DFT results

acetic acid attack in water that cleaves the Ga–P bond of a Ga(OH)2(H2O)-PH2 cluster used to model GaP, 3 additional explicit H₂O, etchant at 1 mol L⁻¹, path starting with binding of the new group at the metal center by PBE0-D3(BJ)/SMD//B3LYP-D4 (remark: this method missed its lab check; includes the metal's uptake of water; the metal may hold too few waters) → G_rel of the reactant complex (RC) at 25 °C, with the infinitely separated reactants set to zero -21.3 kJ mol⁻¹, ΔG_TS1 relative to the sum of the isolated reactants (Ga–O bond making, T = 25 °C) 21.0 kJ mol⁻¹, free energy of intermediate 1 (bond not yet cleaved, new ligand other than water bound to the metal) at 25 °C with respect to the separated reactants -27.4 kJ mol⁻¹, ΔG‡(TS2, H transfer) measured from the separated reactants at 25 °C 32.5 kJ mol⁻¹, ΔG of the second intermediate vs. separated reactants (bond intact, new ligand other than H2O on the metal, 25 °C) -2.7 kJ mol⁻¹, ΔG of the product complex vs. separated reactants (25 °C) -18.5 kJ mol⁻¹
perovskite SrTiO3, (001) film at +3% biaxial strain, space group Ima2, pseudocubic axes a ≤ b by PBEsol on r2SCAN+rVV10 geometries (remark: this method missed its lab check) → optical relative permittivity parallel to a 5.46, b-axis optical permittivity 5.46, ε∞ along c 5.95
Σ39 (752)[-111] symmetric tilt grain boundary in fcc Rh by LAK + Landauer transport (remark: the same calculation in r2SCAN missed its lab check) → RA 0.437 fΩ m², ⟨R⟩, average electron reflection probability 50.4 %, Landauer G/A 1.154 ×10¹⁵ S/m²
TiI3* dissociation to TiI2* + I* on the Ti5Si3(0001) surface exposing both Si and Ti by harmonic transition-state theory on RPBE//rev-vdW-DF2 (remark: its magnetic state may differ from rev-vdW-DF2's; the program warned about an electronic state; the saddle is mainly another motion than the bond's breaking) → log10(k_rev/s⁻¹) at 300 °C, per site at unit coverages 7.5
clean Cu(111) surface, isopropoxodimethylaluminium adsorbed on a full inhibitor layer of acetic acid (bound by AcOH → C2H3O2* + ½ H2; 6.7 per nm²), less one molecule per cell,, 1.48 nm² of surface per supercell by transition-state theory on optB88-vdW//r2SCAN+rVV10 (remark: not checked against measurements; with estimated vibrations) → Arrhenius Ea for molecular desorption at 250 °C 1.22 eV, log10 of the molecular desorption rate constant in s⁻¹ at 150 °C 4.3, log10 of the molecular desorption rate constant in s⁻¹ at 250 °C 7.1, log10 of the molecular desorption rate constant in s⁻¹ at 350 °C 9.0
SrTiO3 perovskite, (001) film clamped to the lattice of BaSnO3, space group Ima2, pseudocubic axes a ≤ b by PBEsol (remark: not checked against measurements; omits the quantum motion that keeps real SrTiO3 non-polar) → average polar displacement of Ti along a 0.218 angstrom, average b-axis polar displacement of titanium atoms 0.218 angstrom, polar displacement parallel to c averaged over titanium sites 0.000 angstrom
SiH3SiH2* on Si-precovered Ru(0001), 11.8 Si nm⁻², slab area 1.02 × 10⁻¹⁴ cm² per cell by rev-vdW-DF2 (remark: the surface itself rearranges; the layer rearranges into a lower form than its reference) → shortest Si(adsorbate)–Si(surface) bond length 2.35 angstrom, longest Si-H bond length in the adsorbate 1.50 angstrom, r(Si–Si) within the adsorbate 2.35 angstrom
InGaZnO4 in the amorphous phase, Ga atom (bonded to 4 O; 3.73 Å from the defect) at an O vacancy holding one H (charge -1; as H on metal; the missing O was bonded to 3 In and 1 Ga; nearest metals Ga at 2.0 Å, Ga at 2.2 Å, In at 2.3 Å, In at 2.3 Å and In at 2.9 Å) by LAK on r2SCAN geometries (remark: such values missed their lab check; a learned potential made the glass; metals trap two of the electrons, and in HSE06 such forms are almost never as stable as charge +1; includes a lasting rearrangement of the glass) → ⁷¹Ga quadrupolar coupling constant C_Q 16.1 MHz
gaseous SiMe3(NH2), name: aminotrimethylsilane by ωB97X-D3(BJ) → Hirshfeld charge on Si 0.41 e, Hirshfeld fragment charge per coordinated methyl group -0.09 e, Hirshfeld charge on the NH2 ligand -0.12 e
gaseous WClBr2⁻, anion of: dibromochlorotungsten by ωB97M-V//ωB97X-D3(BJ) → multiplicity of the electronic ground state 5
alpha-AlF3 (01-12), 5-fold coordinated site, top Al atom (originally bonded to 5 F) carrying 3 acac (the surface has 3 F fewer), periodic surface cell, 1.92 nm² in area by r2SCAN+rVV10 (remark: a state may be metastable) → Bader partial charge on the aluminum atom 2.62 e, net Bader charge of all ligands -2.47 e, distance the Al atom is displaced outwards 3.14 angstrom, length of the shortest bond between Al and a surface atom 1.77 angstrom, remaining back-bond count of the Al atom to the surface 1
Ru(acac)2(CO) adsorbed on Al-terminated RuAl(100), acac: acetylacetonate by rev-vdW-DF2 (remark: some starts fell apart, so it may be short-lived) → shortest adsorbate-to-substrate Ru–Al bond distance 2.45 angstrom, shortest adsorbate-to-substrate O–Al bond distance 1.79 angstrom, shortest adsorbate-to-substrate C–Al bond distance 2.54 angstrom, longest Ru-C bond length in the adsorbate 2.34 angstrom, d_max(C-C) within the adsorbate 1.52 angstrom, longest C-O bond length in the adsorbate 1.34 angstrom
ε-TaN(10-11) surface reaction Ta(CH3O)2(ad) + H(ad) → Ta(CH3O)(ad) + CH3OH(ad) (N termination) by rev-vdW-DF2 (remark: this method puts whole depositions too far uphill) → reaction energy E_rxn, non-interacting separate adsorbates 1.77 eV
α-cristobalite SiO2(101) with 4.9 OCH3 per nm², reaction aniline → NHPh* + H* (by N-H scission, opening one of the surface's Si-O bonds), 1.63 nm² cell, gas at 10 Pa by transition-state theory on optB88-vdW//r2SCAN+rVV10 (remark: r2SCAN+rVV10 missed its lab check on sticking probabilities; with estimated vibrations) → log10 k_fwd (k_fwd in s⁻¹, adsorbed reactant) at 250 °C -9.7
bare rutile TiO2(110), etch step *OH + *OH → *O + H2O(g) (H2O forming from OH and a neighbouring OH; once the site has reacted with 2 HBr), 1.15 nm² cell by HSE06-D3(BJ)//r2SCAN+rVV10 (remark: not checked against measurements; a better way to the gas may need less; sensitive to the slab's thickness; the initial surface may have a lower form) → overall energy barrier, desorption included (largest energy rise from any state to any later state) 2.26 eV
NH adsorbed on Al-terminated θ-CuAl2(001), slab area 1.46 × 10⁻¹⁴ cm² per cell by rev-vdW-DF2 (remark: not checked against measurements; the surface itself rearranges; at best metastable in rev-vdW-DF2; lies above a mixture of thinner and denser layers in rev-vdW-DF2) → integral formation energy per adsorbate at 12.3 nm⁻², NH3(g)/H2(g) references -0.95 eV
a-HfO2 with a surface OH coverage of 6.7 per nm², reaction O-H* + Hf(MeCp)2Me2 → O-Hf(MeCp)2Me* + CH4 (Hf(MeCp)2Me2 = dimethylbis(methylcyclopentadienyl)hafnium) at a full inhibitor layer of (dimethylamino)trimethylsilane (bound by SiMe3(NMe2) + H* → SiC3H9* + C2H7N; 2.5 per nm²), less one molecule per cell,, in-plane cell area 1.19 nm², pressure of the gas 10 Pa by transition-state theory on rev-vdW-DF2//r2SCAN+rVV10 (remark: not checked against measurements; one patch of a glass that a learned potential made; other bonds change too; with estimated vibrations) → log10(r_net / s⁻¹) per site at 150 °C, competing reactions neglected -10.4, log10(r_net / s⁻¹) per site at 250 °C, competing reactions neglected -9.0, log10(r_net / s⁻¹) per site at 350 °C, competing reactions neglected -8.0
β-Ga2O3 [C2/m], vanadium (V, which isn't a vacancy) on Ga's site, on the 4i site with 6 O neighbours at a mean 2.00 Å by HSE06 (remark: this method missed its lab check) → max. stable charge state q 2 e, lower end of the stable charge-state range 0.00 e
initially clean Al(110) after adsorption of 8.9 O atoms per nm², periodic surface cell, 0.90 nm² in area by r2SCAN+rVV10 (remark: a rebuilt layer, which a real surface needn't reach; from a provisional projection) → mean O–Al pair ICOHP for added O located more than 0.6 Å below the topmost of its 3 bonded Al -5.35 eV, ICOBI_avg(O–Al) for introduced O bound to 3 Al (the highest of them more than 0.6 Å above that O) 0.51
CH3F* dissociation to CH3* + F* on Si-terminated IrSi(011) (cell axes ordered b < a < c) by optB88-vdW//rev-vdW-DF2 (remark: not checked against measurements) → reaction energy E_rxn, non-interacting separate adsorbates -2.65 eV
elementary step CHNH2* → CHNH* + H* on the Si-terminated (210) surface of HfSi (cell with b < c < a) by rev-vdW-DF2 (remark: this method missed its lab check) → activation energy from the adsorbed reactant 1.38 eV
rock salt AlN with La on 8.33% of the cation sites, stress-free, one quasi-random Al44La4N48 cell by r²SCAN (remark: the same calculation in r2SCAN+rVV10 missed its lab check) → energy above the wurtzite phase 481.3 meV per formula unit
fluorine-passivated Si(100)-2×1 surface with a single F on every dimer atom, O atom (in C2H4O2; bonded to C, and to Si of the surface) of reacted acetic acid (inserted into a surface Si-Si bond), surface coverage 0.85 nm⁻² by r2SCAN+rVV10 (remark: other products may be lower) → O–C bond length 1.43 angstrom, adsorbate–substrate bond distance d(O–Si) 1.64 angstrom, height relative to the topmost heavy atom of the surface before adsorption -0.5 angstrom
an isolated pair of neutral Cr and Re atoms, lowest electronic state found, spin-unrestricted by scalar-relativistic r2SCAN → net number of unpaired electrons at 0.7 Å 1, net number of unpaired electrons at 0.8 Å 1, net number of unpaired electrons at 0.9 Å 1, net number of unpaired electrons at 1 Å 1, net number of unpaired electrons at 1.1 Å 1, net number of unpaired electrons at 1.2 Å 1
V_O–2H complex near the interface of a-HfO2 on a-InGaZn4O7, 0.6 angstroms inside the InGaZn4O7 (amorphous) from interface 1 by HSE06 (remark: one site in one model; a nearby site is lower; a lower state of another sort isn't counted; includes a wider rearrangement of the stack; a lower structure may be missing; the passivant doesn't stay bonded at the defect; not checked against measurements) → E_reaction (passivation, H2 reservoir) at EF = E_midgap of amorphous InGaZn4O7, negative for exothermic -2.56 eV
Cu5Pd5B2 [#216], at the r2SCAN equilibrium geometry by r2SCAN with spin–orbit coupling + Boltzmann transport with a constant mean free path (remark: not checked against measurements) → transverse orbital magnetoresistance ratio averaged over three axes for field times mean free path of 100 T nm 5.0 %, transverse orbital magnetoresistance ratio averaged over three axes for field times mean free path of 1000 T nm 81 %, orbital LMR at B × MFP = 100 T nm (mean of three axes) 1.1 %, orbital LMR at B × MFP = 1000 T nm (mean of three axes) 13 %
HfO2/SiO2 on Si0.75Ge0.25(001) strained to Si, Si atom (bonded to 2 Si at 2.34 Å and 2 Ge at 2.38 to 2.39 Å; 3.3 Å from the defect's centre; 7.2 Å into the Si0.75Ge0.25 from the Si0.75Ge0.25/SiO2 interface at the channel's upper face) at interstitial H (charge +1; 6.6 Å into the Si0.75Ge0.25 from the Si0.75Ge0.25/SiO2 interface at the channel's lower face) in a stack by r2SCAN ΔSCF on HSE06 geometries (remark: atoms' shifts narrowly missed their lab check; one small model of the interface; the alloy is an ordered stand-in; the frozen core made Si's shifts 12% too large in test molecules) → shift in the silicon 2p core-electron binding energy from its mean inside the pristine Si0.75Ge0.25 0.37 eV
lutetium-doped wurtzite AlN (16.7% of cation sites), (0001) thin film under +3% biaxial strain, one quasirandom Al40Lu8N48 supercell, monodomain state by r2SCAN+rVV10 → clamped-ion piezoelectric constant e33 -0.29 C/m², ionic contribution to the piezoelectric coefficient e33 2.85 C/m², clamped-ion elastic stiffness C33 374 GPa
Ruddlesden-Popper phase Ba2ZrO4, film with -2% biaxial strain in the (001) plane, I4/mmm symmetry, ideal Ruddlesden-Popper frame with a ≤ b, single-domain state at constant strain and 0 K by PBEsol (remark: not checked against measurements; its symmetry isn't settled) → mean static dielectric constant ε0 33.2, out-of-plane static dielectric constant 24.6, static εr (E ∥ a) 37.5, static κ along the b axis 37.5, static dielectric tensor component εcc 24.6
H interstitial in amorphous In-Ga-Zn-O (In:Ga:Zn = 5:1:3), 168-atom model no. 4 by HSE06 (relaxed in HSE06) + transition-state theory with r2SCAN prefactors (remark: a learned potential made the glass; the activation energy is too high, to judge by measurements) → defect diffusivity at 100 °C in charge state +1, as log10(D in cm²/s) -19.6, defect diffusivity at 200 °C in charge state +1, as log10(D in cm²/s) -16.0, defect diffusivity at 300 °C in charge state +1, as log10(D in cm²/s) -13.6, defect diffusivity at 400 °C in charge state +1, as log10(D in cm²/s) -11.9
bare (10-10) face of AlN, C atom (bonded to 3 H and Si; one of 3 alike) of intact adsorbed SiMe3Cl, surface coverage 1.08 nm⁻² by PBEsol ΔSCF on r2SCAN+rVV10 geometries (remark: not checked against measurements; at best metastable, as a reacted form is lower) → C 1s CLS (ref.: C bonded to 3 H and 1 Si in gas-phase TMSCl) -0.51 eV
F⁻ production by DEA to gas-phase SO2F with SO2 as the neutral fragment by CCSD(T)//ωB97X-D3(BJ) (remark: not checked against measurements) → thermodynamic threshold (T = 0 K) -1.64 eV